r²SCAN gives Sc$_{2}$CuGa$_{2}$ in C2/m a heat of formation of -0.60 eV/atom.
r²SCAN predicts that Ti$_{2}$WPd in P4/mmm has a heat of formation of -0.35 eV/atom.
r²SCAN gives LiCaP$_{3}$O$_{9}$ in P$\bar{1}$ a heat of formation of -2.63 eV/atom.
r²SCAN gives Rb$_{3}$Rh$_{2}$O$_{6}$ in R$\bar{3}$ a heat of formation of -1.24 eV/atom.